Computed values

SnIrS$_4$ (space group P2/m, monoclinic), 2D sheet, 1L nanosheet
functional: HSE06+D3(BJ)
density of electronic states g(E) within roughly 0.2 eV on either side of the Fermi level: 0.709 states/eV per atom

(101)-oriented TaZr$_2$Ge$_2$ surface (space group P4/mbm, tetragonal), film thickness 9.9 Å
functional: DFT-r2SCAN
density of electronic states g(E) within roughly 0.2 eV on either side of the Fermi level: 0.588 states/eV per atom

(110)-oriented AuYCaGe surface (space group F$\bar{4}$3m, cubic), film thickness 7.5 Å
functional: DFT-PBEsol
remark: doubtful
density of electronic states g(E) within roughly 0.2 eV on either side of the Fermi level: 0.259 states/eV per atom

ordered TiW0.5Mo0.5C2 (11-20) surface (space group #160), 7.6 Å thick layer
functional: DFT-PBEsol
remark: doubtful: the cell isn't fully relaxed
density of electronic states g(E) within roughly 0.2 eV on either side of the Fermi level: 0.470 states/eV per atom

Bi$_2$Pd$_5$Sr, (001)-oriented slab, approximately 12 Å thick, indexed in the ordered unit cell, with As on the outermost Bi sites
functional: DFT-r2SCAN
density of electronic states g(E) within roughly 0.2 eV on either side of the Fermi level: 0.689 states/eV per atom

(100)-oriented GaRuMg surface (space group Amm2, orthorhombic), film thickness 10.5 Å
functional: DFT-HSE06
density of electronic states g(E) within roughly 0.2 eV on either side of the Fermi level: 0.312 states/eV per atom

BiSnAuNi (space group P3m1, trigonal)
functional: DFT-PBEsol
density of electronic states g(E) within roughly 0.2 eV on either side of the Fermi level: 0.469 states/eV per atom
average v$_F$: 7.504 10⁵ m/s
polycrystalline shear modulus in the Voigt-Reuss-Hill approximation: 32.39 GPa
Hill Young's modulus E$_H$: 87.73 GPa
C$_{11}$: 138.6 GPa
C$_{12}$: 80.36 GPa

Ni$_2$PtCo$_2$, (001)-oriented slab, film thickness ca. 8 Å, Miller indices {110} in the underlying tetragonal lattice, Mn substitution at the outermost Co positions
functional: DFT-PBEsol
density of electronic states g(E) within roughly 0.2 eV on either side of the Fermi level: 1.082 states/eV per atom
spin polarization near E$_F$: -40.69 %
maximum site-projected spin moment: 3.884 Bohr magnetons

ScPd7Ge2 (space group I4/mmm), (100) surface, 8.0 Å film
functional: r2SCAN+SOC
density of electronic states g(E) within roughly 0.2 eV on either side of the Fermi level: 0.370 states/eV per atom

(001)-oriented Al$_8$Ir$_2$V surface (space group Immm, orthorhombic), film thickness 11.1 Å
functional: DFT (LDA)
density of electronic states g(E) within roughly 0.2 eV on either side of the Fermi level: 0.476 states/eV per atom

(110)-oriented Hf$_4$CN$_3$ surface (space group P4/mmm, tetragonal), film thickness 11.3 Å
functional: r2SCAN+D3(BJ)+SOC
density of electronic states g(E) within roughly 0.2 eV on either side of the Fermi level: 0.277 states/eV per atom

Ti2TaRu3 (space group Cmmm), (010) surface, 19.5 Å film
functional: DFT-PBEsol
density of electronic states g(E) within roughly 0.2 eV on either side of the Fermi level: 0.576 states/eV per atom

In$_8$Mg (space group I4/mmm, tetragonal)
functional: r2SCAN+SOC
remark: doubtful
density of electronic states g(E) within roughly 0.2 eV on either side of the Fermi level: 0.386 states/eV per atom

PdRhAs (space group P$\bar{6}$2m, hexagonal)
functional: r2SCAN+D3(BJ)
density of electronic states g(E) within roughly 0.2 eV on either side of the Fermi level: 0.258 states/eV per atom

(110)-oriented IrFeTi$_2$ surface (space group Fm$\bar{3}$m, cubic), film thickness 8.5 Å
functional: rMS-RPBEl
density of electronic states g(E) within roughly 0.2 eV on either side of the Fermi level: 0.558 states/eV per atom
spin polarization near E$_F$: -16.97 %
maximum site-projected spin moment: 1.424 Bohr magnetons

(11$\bar{2}$0)-oriented BiSnIn surface (space group P3m1, trigonal), film thickness 6.8 Å
functional: TM
remark: doubtful
density of electronic states g(E) within roughly 0.2 eV on either side of the Fermi level: 0.336 states/eV per atom

HfRuSb (space group F-43m), (110) surface, 17.7 Å film
functional: DFT (LDA)
density of electronic states g(E) within roughly 0.2 eV on either side of the Fermi level: 1.080 states/eV per atom

Ni$_2$W, (110)-oriented slab, approximately 11 Å thick, {111} in cubic notation
functional: AM05
density of electronic states g(E) within roughly 0.2 eV on either side of the Fermi level: 0.737 states/eV per atom

(110)-oriented Au$_2$Ba surface (space group I4$_1$/amd, tetragonal), film thickness 7.8 Å
functional: DFT-HSE06
remark: doubtful: the k-mesh, or the interpolation on it, may be too coarse
density of electronic states g(E) within roughly 0.2 eV on either side of the Fermi level: 0.263 states/eV per atom

(110)-oriented Ti$_8$C$_2$N$_3$ surface (space group C2/m, monoclinic), film thickness 10.2 Å
functional: DFT-PBEsol
density of electronic states g(E) within roughly 0.2 eV on either side of the Fermi level: 0.834 states/eV per atom

Ti2GaC MAX phase (space group P63/mmc), (11-20) surface, 6.1 Å film
functional: AM05
density of electronic states g(E) within roughly 0.2 eV on either side of the Fermi level: 0.726 states/eV per atom

Mg2Zr2Zn (space group I4/mmm), (001) surface, 10.3 Å film
functional: TM
density of electronic states g(E) within roughly 0.2 eV on either side of the Fermi level: 0.733 states/eV per atom

Rh4Co5 (space group I4/mmm), (110) surface, 10.8 Å film
functional: HISS
density of electronic states g(E) within roughly 0.2 eV on either side of the Fermi level: 0.250 states/eV per atom
spin polarization near E$_F$: -35.31 %
maximum site-projected spin moment: 2.402 Bohr magnetons

(110)-oriented Ga$_2$Co$_3$ surface (space group P4/mmm, tetragonal), film thickness 4.0 Å
functional: HSE03
remark: doubtful: the cells may be in different spin or electronic states, so their differences needn't come from the stated change
density of electronic states g(E) within roughly 0.2 eV on either side of the Fermi level: 0.225 states/eV per atom
spin polarization near E$_F$: 12.33 %
maximum site-projected spin moment: 2.045 Bohr magnetons

(100)-oriented V$_5$Ti surface (space group Cmmm, orthorhombic), film thickness 4.3 Å
functional: DFT (LDA)
density of electronic states g(E) within roughly 0.2 eV on either side of the Fermi level: 1.207 states/eV per atom

(110)-oriented MoGeSi surface (space group P4/mmm, tetragonal), film thickness 6.9 Å
functional: DFT (LDA)
density of electronic states g(E) within roughly 0.2 eV on either side of the Fermi level: 0.744 states/eV per atom

Ti$_2$PSe$_2$ (space group R$\bar{3}$m, rhombohedral), 2D sheet, 1L nanosheet
functional: r2SCAN+rVV10
density of electronic states g(E) within roughly 0.2 eV on either side of the Fermi level: 0.383 states/eV per atom

Hf$_5$Te$_4$ (space group I4/m, tetragonal)
functional: r2SCAN+rVV10
density of electronic states g(E) within roughly 0.2 eV on either side of the Fermi level: 0.546 states/eV per atom

(110)-oriented Al$_3$Zr$_2$ surface (space group P4/m, tetragonal), film thickness 14.0 Å
functional: r2SCAN+D3(BJ)
density of electronic states g(E) within roughly 0.2 eV on either side of the Fermi level: 0.623 states/eV per atom

Zn$_5$Pd$_4$Rh (space group P4/mmm, tetragonal)
functional: BEEF-vdW
density of electronic states g(E) within roughly 0.2 eV on either side of the Fermi level: 0.271 states/eV per atom

orthorhombic LaTiO3 (space group Pnma), (100) surface, 8.4 Å film
functional: DFT-PBEsol
remark: doubtful: this method may have relaxed the cell to another structure than the given one
density of electronic states g(E) within roughly 0.2 eV on either side of the Fermi level: 0.481 states/eV per atom

Hf2Zr3Se7Te3 (space group Cm), sheet, 2 layers
functional: rVV10
density of electronic states g(E) within roughly 0.2 eV on either side of the Fermi level: 0.201 states/eV per atom